Simulation summary

formula & space group & case & theory & result \\
\hline
RbFeSe$_2$ (rubidium iron selenide) & C2/c & - & PBEsol & net magnetic moment 0.00 μB per atom \\
Ti-Rh-Al compound TiRh$_2$Al$_3$ & P4/mmm & -0.75% (001) biaxial strain & HSE06 & lowest optical phonon at the zone centre (negative if imaginary) 118.4 cm⁻¹ \\
K$_2$CdBr$_2$Cl$_2$ & C2/m & -1.5% (001) biaxial strain & r²SCAN & volume 30.1 Å³ per atom \\
Ga2Al2PBi3 & Amm2 & - & r²SCAN & lowest optical phonon at the zone centre (negative if imaginary) 30.58 cm⁻¹ \\
GeB & Iba2 & in the GeC lattice & r²SCAN & mean distance to the nearest neighbour 1.836 Å; mean distance from the B site to its first shell of neighbours 1.634 Å \\
BaCd2AgSi & I4mm & - & PET-OMAD-S (machine-learned potential) & volume 23.9 Å³ per atom \\
SrCaSi4 & I-4m2 & - & r²SCAN & resistivity from phonons at 300 K (in the basal plane) 23.23 μΩ cm; resistivity from phonons at 300 K (along c) 46.55 μΩ cm; electron-phonon coupling constant λ 0.389; electrons' mean free path at 300 K 8.695 nm \\
Ta$_2$WTi$_2$C$_5$ (tantalum tungsten titanium carbide) & P3m1 & - & optPBE-vdW & volume 11.2 Å³ per atom \\